Crystal  Case  Theory  Remark  log₁₀[r(1 Torr, 25 °C)/s⁻¹] for reaction from the gas phase (r per free site)  log₁₀[r(1 Torr, 250 °C)/s⁻¹] for reaction from the gas phase (r per free site)  log₁₀[r(1 Torr, 600 °C)/s⁻¹] for reaction from the gas phase (r per free site)  log10 of the elementary-step rate constant in s⁻¹ from the adsorbed state at T = 25 °C  log10 of the elementary-step rate constant in s⁻¹ from the adsorbed state at T = 250 °C
NH2/NH-terminated β-Si3N4(0001) (6.0 NH2/nm², 6.0 NH/nm²)  etch step (*N)2(*NH)Si(CF3) + HCl(g) → (*N)2(*NH)SiCl + CHF3(g) (HCl replacing CF3), 1.50 nm² supercell  transition-state theory on HSE06-D3(BJ)//r2SCAN+rVV10  r2SCAN+rVV10 missed its lab check on barriers  -31.3  -16.5  -8.5  -25.5  -9.4